| formula | space group | functional | result |
|---|---|---|---|
| YCoIn2 | Cmcm | DFT (r2SCAN) | field gradient Vzz (In) 8.98 ×10²¹ V/m²; field gradient's asymmetry (In) 0.32; quadrupole coupling size (In) 168 MHz; highest NQR line (In) 27.7 MHz |
| La2IrSn | P21/m | DFT (r2SCAN) | colour CIELAB (L*) 70; colour CIELAB (a*) 3; colour CIELAB (b*) -3; colour CIELAB (C*) 5 |
| FeRh3Ir4 | C2/m | DFT (r2SCAN) | net moment 0.00 μB/atom |
| Ag2NiPdF6 | P-1 | r2SCAN+U | magnetisation 0.17 T |
| LaFeCoB2 | I-4m2 | DFT (r2SCAN) | plasma frequency 2.66 eV; rms Fermi velocity 3.48 ×10⁵ m/s; resistivity times mean free path 25.1 ×10⁻¹⁶ Ω m²; lowest plasma frequency 2.64 eV; highest plasma frequency 2.71 eV; resistivity times mean free path along best axis 24.5 ×10⁻¹⁶ Ω m² |
| SnNbSe2 | P63/mmc | DFT (r2SCAN) | nearest neighbours (Nb–Se) 2.59 Å; nearest neighbours (Sn–Se) 2.93 Å |
| C5H8O3S2 | P21/c | r2SCAN+rVV10 | electrons per atom (filled shells, S 3p) 4.0; band centre from the valence band top (filled shells, S 3p) -2.04 eV |
| Ca4HgCl8 | C2/m | r2SCAN+rVV10 | energy of formation -2.54 eV/atom |